DFT results

GGA-PBEsol predicts that WPtCd (P4/nmm) (+3% biaxial strain in the (001) plane, other dimensions held) (remark: without LO-TO splitting) has a highest zone-center phonon of 199 cm-1. WC gives ScInGaN3 (P3m1) a computed smallest direct gap of 1.752 eV. DD-RSH-CAM predicts that HgZn3S4 (P3m1) has a computed smallest direct gap of 2.403 eV. PET-MAD-S 1.6 (machine-learned potential) predicts that Pb2CGe (P63mc) has a formation energy of 0.98 eV/atom. HSE06+D3 predicts that MgSiO3 (P21/m) has a computed band gap of 6.82 eV. In experiments on MgSiO3 (enstatite, Pbca), the band gap is 8.8 eV (300 K, normal-incidence specular reflectance). DFT-LDA gives TaNiCu2 (P4mm) a density of states within about 0.2 eV of the Fermi level of 0.506 states/eV per atom and a mean Fermi velocity of 4.589 10⁵ m/s. r2SCAN+rVV10 gives BaTa2O6 (P4/mmm) a formation energy of -3.27 eV/atom. GGA-PBEsol predicts that Ti3Ir2Ga3 (P-62m) has a resistivity at 300 K of 78.6 μΩ cm. GGA-PBEsol gives CuSnF6 (P-1) (-1.5% uniaxial strain along [010]) a lowest optical phonon at the zone centre (negative if imaginary) of 96.88 cm⁻¹. MACE-MPA-0 (machine-learned potential) predicts that Ru2IrAg (Pmmm) has a bulk modulus of 203 GPa. GGA-PBEsol predicts that RuAl2 (I4/mmm) (-2.25% uniaxial strain along [110]) has an energy relative to the unstrained cell of 6.868 meV/atom and a uniaxial stress, positive in tension of -7.172 GPa. r²SCAN predicts that SrMgS2O8 (P-3m1) has a computed band gap of 6.59 eV. HSE gives BaLaNi2Ru2Ge4 (C222) a density of states within about 0.2 eV of the Fermi level of 0.371 states/eV per atom. r2SCAN+SOC gives Ti3IrPdIn3 (P-6) a volume of 17.9 Å³/atom. GGA-PBEsol predicts that HfZr3Cu2 (P4mm) has a bulk modulus of 122 GPa. DFT-LDA predicts that Sc4PAsBi2 (P2/m) (at 1 GPa) has a computed band gap of 0.00 eV. EAM (force field) gives Heusler TiCo2Al (Fm-3m) (+3.6% biaxial strain in the (001) plane) an energy relative to the unstrained cell of 0.919 meV/atom and a mean in-plane stress, positive in tension of 0.837 GPa. GGA-PBEsol gives Mg3Nb2O8 (C2/m) a lowest optical phonon at the zone centre (negative if imaginary) of 118.7 cm⁻¹, a mean electronic relative permittivity of 3.684 and a long-wavelength refractive index (mean over directions) of 1.919. HSE gives AuNiIn (F-43m) a volume of 19.3 Å³/atom. GGA-PBEsol predicts that LuIn2S4 (Imma) has a volume of 24.0 Å³/atom. HSE gives CdZn4O5 (R3m) (+2% biaxial strain in the (0001) plane) a strain normal to the (0001) plane of -1.630 %. HISS predicts that In3GaAsPSb2 (Cm) (-1.5% biaxial strain in the (001) plane) has a computed band gap of 0.51 eV. optPBE-vdW predicts that Hf3Te2 (I4/mmm) (remark: without LO-TO splitting) has a highest zone-center phonon of 163 cm-1. r²SCAN gives BaRhAl2 (R-3m) a volume of 24.7 Å³/atom.